First-principles data

YNbF$_6$ [R3, #146] by r²SCAN -> calculated density 4.67 g/cm3, decomposition energy (negative if stable) 129 meV per atom, cohesive energy E$_c$ 5.65 eV per atom
CoPdSb [P4/nmm, #129] by r²SCAN -> calculated density 9.95 g/cm3, decomposition energy (negative if stable) 183 meV per atom, cohesive energy E$_c$ 3.89 eV per atom, DOS at the Fermi level 0.23 per eV per atom
BaIn2BiSb [P2/m] by r2SCAN+rVV10 -> calculated density 6.43 g/cm3, decomposition energy (negative if stable) 15 meV per atom, cohesive energy E$_c$ 3.16 eV per atom
Ni$_6$Fe$_{10}$O$_{21}$ [P$\bar{3}$, #147] by r2SCAN+U -> calculated density 5.64 g/cm3, decomposition energy (negative if stable) 54 meV per atom
Nd$_2$Mn$_2$AlGeSi$_2$ [Amm2, #38] by r²SCAN -> calculated density 5.86 g/cm3, decomposition energy (negative if stable) 33 meV per atom, DOS at the Fermi level 0.36 per eV per atom
AgGaS$_2$ [P4$_2$/mbc, #135] by r²SCAN -> calculated density 4.86 g/cm3, cohesive energy E$_c$ 3.47 eV per atom [expt.: AgGaS2 (tetragonal, I-42d): density = 4.701 g/cm³ (single crystal)]
FeCoGa$_2$ [P4/mmm, #123] by r²SCAN -> calculated density 8.63 g/cm3, decomposition energy (negative if stable) 93 meV per atom, cohesive energy E$_c$ 3.86 eV per atom, DOS at the Fermi level 0.23 per eV per atom
GaGe$_3$N$_5$ [Pm, #6], spin polarization neglected by r²SCAN -> calculated density 5.47 g/cm3, cohesive energy E$_c$ 4.46 eV per atom
Cd$_6$TeSe$_5$ [P3m1, #156] by r2SCAN+rVV10 -> calculated density 5.64 g/cm3, decomposition energy (negative if stable) 10 meV per atom, cohesive energy E$_c$ 2.68 eV per atom
NiTi$_2$N$_3$ [C2/m, #12] by r²SCAN -> calculated density 5.07 g/cm3, decomposition energy (negative if stable) 106 meV per atom, cohesive energy E$_c$ 5.95 eV per atom
ZnPd2SiO5 [I41/a] by r²SCAN -> calculated density 5.21 g/cm3, decomposition energy (negative if stable) 194 meV per atom, cohesive energy E$_c$ 4.62 eV per atom
ZnMn$_2$O$_4$ [I4$_1$/amd, #141] by r2SCAN+U -> calculated density 5.24 g/cm3, decomposition energy (negative if stable) -14 meV per atom [expt.: density = 5.18 g/cm³ (hetaerolite, tetragonal, specific gravity of mineral)]
TiTa2FeCoGeC3 [P4mm] by PBEsol -> calculated density 10.61 g/cm3, decomposition energy (negative if stable) 27 meV per atom, DOS at the Fermi level 0.50 per eV per atom
NaLi12Ni4CuN6 [P-3m1] by r²SCAN -> calculated density 3.05 g/cm3, decomposition energy (negative if stable) 29 meV per atom, cohesive energy E$_c$ 3.34 eV per atom
YMnCo2B2 [P6/mmm] by r²SCAN -> calculated density 7.00 g/cm3, decomposition energy (negative if stable) 120 meV per atom, cohesive energy E$_c$ 5.21 eV per atom, DOS at the Fermi level 0.35 per eV per atom
Y$_2$Si$_5$ [Pmmn, #59] by r²SCAN -> calculated density 3.86 g/cm3, decomposition energy (negative if stable) 139 meV per atom, cohesive energy E$_c$ 4.92 eV per atom, DOS at the Fermi level 0.35 per eV per atom
Ti$_2$Mo$_3$Al$_5$ [C2/m, #12] by r²SCAN -> calculated density 5.63 g/cm3, cohesive energy E$_c$ 4.75 eV per atom, DOS at the Fermi level 0.475 per eV per atom
HfSi$_2$O$_6$ [C2/c, #15] by r²SCAN -> calculated density 4.82 g/cm3, decomposition energy (negative if stable) 50 meV per atom, cohesive energy E$_c$ 6.90 eV per atom
Ho$_3$Ta$_5$Os$_8$ [Pm$\bar{3}$m, #221] by r²SCAN -> calculated density 17.93 g/cm3, decomposition energy (negative if stable) 88 meV per atom, DOS at the Fermi level 0.33 per eV per atom
Mo$_6$AgC [P4mm, #99] by r²SCAN -> calculated density 9.90 g/cm3, decomposition energy (negative if stable) 110 meV per atom, cohesive energy E$_c$ 5.47 eV per atom, DOS at the Fermi level 0.54 per eV per atom
Fe2Mo3O8 [P63mc] by r2SCAN+U -> calculated density 5.98 g/cm3, decomposition energy (negative if stable) 94 meV per atom [expt.: density = 6.02 g/cm³ (kamiokite, X-ray density from cell)]
Cr$_2$Nb$_{11}$O$_8$ [I4/mmm, #139] by r²SCAN -> calculated density 7.35 g/cm3, cohesive energy E$_c$ 6.37 eV per atom, DOS at the Fermi level 0.532 per eV per atom
Y$_2$Co$_2$Ru [C2/c, #15] by r²SCAN -> calculated density 7.03 g/cm3, decomposition energy (negative if stable) 32 meV per atom, cohesive energy E$_c$ 4.99 eV per atom, DOS at the Fermi level 0.67 per eV per atom
Ba$_2$(AsO$_4$)F [C2/m, #12] by r²SCAN -> calculated density 5.29 g/cm3, decomposition energy (negative if stable) 29 meV per atom, cohesive energy E$_c$ 5.21 eV per atom